crystal, case, functional, remark, Bader partial charge of silver [e], total spin magnetic moment [μB]
excess Ag atom dissolved in OSG (SiCOH) with 1 methyl : 3 Si, "charge state +1, averaged over the lowest-energy site in each cell", DFT (r2SCAN), the glass is a bond-switching model, 0.73, 0.0